Simulation summary

bare TiN(100), reaction Ru(EtCp)2 → C14H17Ru* + H* (by C-H scission, on the surface's metal atoms; Ru(EtCp)2 = bis(ethylcyclopentadienyl)ruthenium) at a full inhibitor layer of butyltrihydroxysilane (bound by Si(nBu)(OH)3 → SiC4H11O3* + ½ H2; 5.6 per nm²), 1.78 nm² cell, gas at 10 Pa by transition-state theory on rev-vdW-DF2//r2SCAN+rVV10 (remark: not checked against measurements; a surface atom is drawn up, over an unknown barrier; from a constrained structure, not a true saddle; its electronic state is in doubt; with estimated vibrations) → log10 of the rate constant from the adsorbed state in s⁻¹ at 250 °C -71.4
aqueous-phase hydrolytic cleavage of the Si–Cl bond of SiH$_{3}$-Cl with H$_{3}$O⁺ as the acid, 3 additional explicit water molecules, 1 M etchant, associative mechanism by PBE0-D3(BJ)/SMD//B3LYP-D4 (remark: this method missed its lab check; the change with temperature is unreliable; probably too high, as the hydronium must stay beside the bond) → log10 of the pseudo-first-order Eyring rate constant per bond in s⁻¹ at 80 °C and 1 mol/L etchant 2.5, log10 of the pseudo-first-order Eyring rate constant per bond in s⁻¹ at 160 °C and 1 mol/L etchant 2.7
elementary step CC(O)O* + * → CO$_{2}$* + C* on Ru(10$\bar{1}$5) by RPBE//rev-vdW-DF2 → reaction barrier measured from the adsorbed reactant 0.98 eV
CH$_{3}$CHCHC(CH$_{3}$)O adsorbed on the Al-terminated RuAl(100) surface by RPBE//rev-vdW-DF2 (remark: the same calculation in rev-vdW-DF2 missed its lab check) → E$_{ads}$ (negative if bound) -1.60 eV, formation energy taking CH$_{4}$(g), H$_{2}$O(g) and H$_{2}$(g) as reference states 4.36 eV
non-crystalline InGaZnO$_{4}$, Zn atom (neighbours O at 2.02, 2.07, 2.10, 2.10, 2.22 and 2.36 Å; nearest metal Ga at 2.86 Å), defect-free, melt-quenched sample 5 by LAK ΔSCF on r2SCAN geometries (remark: not checked against measurements; a learned potential made the glass) → Zn 2p XPS binding energy shift vs. the mean over Zn atoms in the defect-free film -0.10 eV
butanal adsorbed on bare W(110), undissociated, 0.88 molecules/nm² by vdW-DF2 → shortest bond from adsorbate C to surface W 2.23 angstrom
hydrogenated amorphous silicon-carbon alloy (a-SiC:H) with 42 at.% H (model composition Si$_{40}$C$_{44}$H$_{60}$), reaction Si-Si + NH3 → Si-NH2 + H-Si of one molecule with one Si-Si bond, at one 2.39 Å bond picked for a low product, with the attacked Si bonded to 1 H, 2 C and 1 Si, and the leaving Si to 2 C and 2 Si at angles of 95°, 115° and 130° to the bond by r2SCAN on r2SCAN+rVV10 geometries (remark: barely checked against measurements; the glass is a bond-switching model; other bonds change too; probably about 0.2 eV too low, to judge by coupled cluster on molecules) → transition state energy E$_{TS}$ (referenced to the free gas and pristine glass) 3.50 eV, ΔE‡ relative to the molecule's lowest minimum beside the bond 3.35 eV
unsupported 4-cation-layer (111) slab cleaved from ferroelectric o-Hf$_{0.5}$Zr$_{0.5}$O$_{2}$ (Pca21), polar direction c, Hf/Zr/Hf/Zr plane sequence, 1×2 slab cell, O²⁻ addition (positive face) and removal (negative face), 1 of each per 91 Å² cell by r2SCAN+rVV10 (remark: not checked against measurements; the k-mesh can miss a band edge) → ionization energy at the positive polar face 7.02 eV, IE of the P⁻ face 6.84 eV, electron affinity E$_{vac}$ − E$_{C}$ on the side with positive bound polarization charge 2.80 eV, P− surface electron affinity 2.62 eV, calculated bandgap (counting any surface states) 4.2 eV
gaseous Pt(O2CH)⁺, singlet, cation of: (formato)platinum by ωB97X-D3(BJ) → ZPE 0.652 eV, lowest harmonic frequency 355 1/cm, highest harmonic vibrational frequency 3194 1/cm
amorphous oxide with a metal composition of In:Ga:Zn = 1:2:1, Ga atom (bonded to 4 O; 3.81 Å from the defect) at an O vacancy holding two H (charge +2; as one H on metal and a hydroxyl; the missing O was bonded to 2 In, 1 Ga and 1 Zn; nearest metals Zn at 2.0 Å, Ga at 2.1 Å, In at 2.5 Å, In at 2.9 Å and Ga at 3.2 Å) by DFT-r2SCAN (remark: such values missed their lab check; a learned potential made the glass) → ⁷¹Ga C_Q 15.2 MHz, EFG tensor asymmetry 0.89
gas-phase DI channel e⁻ + SO$_{3}$ → 2e⁻ + SO$_{2}$⁺ + O by B2GP-PLYP-D3(BJ)//ωB97X-D3(BJ) (remark: not checked against measurements) → 0 K thermochemical limit for the reaction 15.61 eV
polar o-ZrO$_{2}$ with 3.12% of the cations replaced by Ba and 1.56% of the O sites left vacant as compensation, film orientation (001), biaxial strain -3%, one Zr$_{31}$BaO$_{63}$ SQS, switching path: uniform, via Pbcm, oxygen through the cation planes by DFT-r2SCAN (remark: not checked against measurements) → energy barrier for polarization reversal 100.3 meV per formula unit, energy of the polarization-reversed state with respect to the starting state, for a fixed dopant arrangement -0.1 meV per formula unit, P$_{sp}$ (half the switching charge along c) 60.7 μC cm⁻²
c-In$_{2}$O$_{3}$, Mo dopant on an In site, global-minimum configuration found for each charge state by DFT-r2SCAN (remark: not checked against measurements) → (+2/+3) thermodynamic transition level above the valence band edge 1.05 eV, dε(+3/+2)/dP, referenced to the VBM -20 meV/GPa, pressure coefficient of the (+3/+2) transition level relative to the conduction band, as depth below the CBM 54 meV/GPa
Si-O hydrolysis aided by H2NCH2CH2NH2 (aqueous, SiO$_{2}$ modeled as the cluster Si(OSiH$_{3}$)(OH)$_{2}$-OSiH$_{3}$), 3 additional explicit water molecules, 1 M etchant, associative mechanism by LC-ωPBE-D3(BJ)/SMD//B3LYP-D4 (remark: this method missed its lab check) → activation free energy at 25 °C (largest rise from the reactants or any earlier minimum) 58.2 kJ/mol, log10 of the pseudo-first-order Eyring rate constant per bond in s⁻¹ at 25 °C and 1 mol/L etchant 2.6
adsorbed CH$_{3}$NC(CH$_{2}$)NCH$_{2}$ on the Si-terminated (011) surface of MnP-type RhSi (axis convention b < a < c) by RPBE//rev-vdW-DF2 (remark: the same calculation in rev-vdW-DF2 missed its lab check) → formation energy taking CH$_{4}$(g), NH$_{3}$(g) and H$_{2}$(g) as reference states 6.60 eV
CHNH$_{2}$ surface species on ScSi(010) with Sc and Si in the topmost layer (axis lengths c < a < b) by rev-vdW-DF2 → shortest C–Si bond length between adsorbate and surface 2.26 angstrom, shortest C–Sc bond length between adsorbate and surface 2.28 angstrom, shortest N–Sc bond length between adsorbate and surface 2.25 angstrom, C–H bond length in the adsorbate 1.10 angstrom, C–N bond length in the adsorbate 1.48 angstrom, N–H bond length in the adsorbate 1.02 angstrom